Computed values

| compound | symmetry | system | method | result | measured |
|---|---|---|---|---|---|
| HfTiTaN3 | No. 164 | (0001) in-plane biaxial strain of +1.5%, no out-of-plane cell relaxation | r2SCAN | electronic DOS in a window of about ±0.4 eV centered on the Fermi energy 0.381 states/eV per atom | - |
| B8 BaO | - | ε_biax = +1% in the (0001) plane | PBE | lattice strain perpendicular to the (0001) planes -0.353 % | - |
| ordered Ge0.125Si0.875C | No. 156 | - | PBE | unit-cell edge length a 3.114 Å; unit cell dimension c 20.39 Å; volumetric mass density 3.543 g/cm^3; average distance from each atom to its closest neighbor 1.901 Å; d_min(C–first shell) 1.883 Å; longest C–X distance (X = first-shell neighbor) 2.007 Å | - |
| ScCu2InO4 | No. 10 | ε_biax = -1% in the (001) plane | mBJ | theoretical energy gap 1.46 eV | - |
| VSi | No. 65 | - | LDA | electronic DOS in a window of about ±0.2 eV centered on the Fermi energy 0.707 states/eV per atom; average Fermi velocity 4.500 10⁵ m/s | - |
| tsumoite (BiTe) | - | ε_biax = +1.2% in the (0001) plane | GFN1-xTB (tight binding) | total energy per atom referenced to zero strain 1.381 meV/atom; avg. in-plane stress (+ = tension) 0.584 GPa | - |
| ordered W0.75Mo0.25O3 | No. 75 | ε_[001] = +2%, uniaxial | PBE0@PBE | theoretical energy gap 3.05 eV | - |
| Mg2TiO4 | No. 227 | at the lattice parameters of Mg2SiO4 | HSE06 | theoretical energy gap 6.59 eV | - |
| Al2NP | No. 156 | ε_biax = -2% in the (0001) plane | PBEsol | volume per atom 14.5 Å³/atom | - |
| ilmenite CdSnO3 | R-3 | - | PBEsol | unit-cell edge length a 5.493 Å; unit cell dimension c 14.99 Å; volumetric mass density 7.097 g/cm^3; average distance from each atom to its closest neighbor 2.095 Å; shortest interatomic distance involving Sn 2.061 Å | a = 5.454, c = 14.968 Å (ilmenite); CdSnO3 (perovskite type, Pnma): density 7.615 g/cm³ (X-ray cell volume) |
| IrNiSi2 | No. 99 | - | PBE | electronic DOS in a window of about ±0.2 eV centered on the Fermi energy 0.396 states/eV per atom; average Fermi velocity 4.409 10⁵ m/s | - |
| HfTi3Nb2N6 | P3m1 | at 4 GPa | PBEsol | electronic DOS in a window of about ±0.4 eV centered on the Fermi energy 0.411 states/eV per atom | - |